First-principles data

| Formula | Space group | Functional | ΔE<sub>f</sub> [eV per atom] |
|---|---|---|---|
| Cd<sub>6</sub>SSe<sub>5</sub> | #156 | r2SCAN+D3(BJ) | -0.75 |
| K<sub>3</sub>H<sub>2</sub>F | #164 | LDA | -1.29 |
| ordered BaCaSi<sub>0.5</sub>Ge<sub>0.5</sub>S<sub>4</sub> | #6 | r2SCAN | -1.76 |
| BaPdAs | P-6m2 | HSE06 | -1.11 |
| Ca<sub>4</sub>Zn<sub>2</sub>NiRu<sub>3</sub> | #8 | PBEsol | -0.04 |
| SbInSe<sub>2</sub> | #166 | r2SCAN | -0.32 |
| RhClBr<sub>2</sub> | #12 | r2SCAN+D3(BJ)-ATM | -0.82 |
| Mg5PdGa | P4/mmm | r2SCAN | -0.29 |
| Zr<sub>3</sub>NbN<sub>4</sub> | #25 | PBEsol | -1.73 |
| SrLa2Al2 | Cmmm | PET-MAD-S 1.6 (machine-learned potential) | -0.31 |
| AgCuGa<sub>2</sub> | #25 | PBEsol | 0.01 |
| La3O4Br | P4/mmm | r2SCAN | -3.54 |